crystal & space group & case & functional & remark & result \\
\hline
Mg2GaVP4 & I-4 & +2% biaxial strain in the (100) plane & DFT-PBEsol & - & strain energy 3.168 meV per atom; average in-plane stress (σxx + σyy)/2 (tensile > 0) 1.201 GPa \\
Na2PO8Br & P3 & - & DFT-PBEsol & doubtful & mean bond length between the Br site and its 4 nearest neighbours 1.635 Å \\